First-principles data

[HSE06] rhombohedral CoNi2Zn [R-3m, no. 166], (10-10)-oriented surface, 3.6 Å slab: mean density of states in a window of roughly ±0.2 eV centred on EF = 0.326 states/eV per atom, spin polarization near the Fermi level = -9.32 %, largest atomic spin magnetic moment = 2.257 Bohr magnetons
[HISS] tetragonal Cu2Se4SnZn [I-42m, no. 121]: computed energy gap between occupied and unoccupied states = 1.019 eV
[PET-MAD-S 1.6 (machine-learned potential)] cubic InNb3 [Pm-3n, no. 223]: heat of formation = -0.06 eV atom⁻¹
[HSE06] cubic CuPtSb [F-43m, no. 216], (110)-oriented surface, 10.7 Å slab: mean density of states in a window of roughly ±0.2 eV centred on EF = 0.396 states/eV per atom
[GGA-PBEsol] rhombohedral Ca2O6PbZr [R3, no. 146]: computed width of the largest electronic gap close to EF = 2.507 eV, computed energy gap between occupied and unoccupied states = 2.507 eV
[LDA] Zr2TaFe [P4mm], (110) surface, 10.9 Å film: work function = 3.65 eV
[r²SCAN] trigonal CdSeTe5Zn5 [P3m1, no. 156], neutral selenium antisite on the tellurium site (Se_Te) (site 3 of 5), 36 atoms per supercell, pure elements as reference: ΔEf = -0.41 eV
[HSE06] chalcopyrite AlCuS2 [I-42d, no. 122], arsenic dopant on a copper site (As_Cu), 1-in-10 replacement: computed width of the largest electronic gap close to EF = 1.997 eV, computed energy gap between occupied and unoccupied states = 1.997 eV [observed: undoped AlCuS2 (chalcopyrite, I-42d): band gap 3.5 eV (298 K)]
[HSE06] orthorhombic ordered LaP0.2As0.8 [Immm, no. 71], (010)-oriented surface, 9.1 Å slab: computed band gap Eg = 0.18 eV
[GGA-PBEsol] ThNF [R-3m], (10-10) surface, 3.4 Å film: VBM depth below vacuum = 4.70 eV
[GGA-PBEsol] D03 Fe3Ge, gold dopant on an iron site (Au_Fe) (next to 8 Fe), 1-in-24 replacement: substitutional energy = 1.63 eV
[r²SCAN] triclinic HfO8SrV2 [P-1, no. 2], neutral missing oxygen atom (Va_O) (site 2 of 3), 36 atoms per supercell, pure elements as reference: ΔEf = 4.92 eV
[HSE06] trigonal F6MgZn2 [P-31m, no. 162], (10-10)-oriented surface, 17.7 Å slab: surface energy = 0.70 J/m²
[LDA] rhombohedral C3N6Sc2 [R-3c, no. 167], lead dopant on a scandium site (Pb_Sc), 1-in-8 replacement: total magnetic moment per cell = 1 Bohr magnetons, largest atomic spin magnetic moment = 0.207 Bohr magnetons
[MACE-MPA-0 (machine-learned potential)] monoclinic Hf3O8Sn [P2, no. 3]: ΔE_mix vs. Pbcn SnO2 and Pbcn HfO2 = 20.30 meV per atom
[AM05] antiferrodistortive O3SrTi, arsenic dopant on a titanium site (As_Ti), 1-in-8 replacement (remark: doubtful): total magnetic moment per cell = 0.000 Bohr magnetons, largest atomic spin magnetic moment = 0.000 Bohr magnetons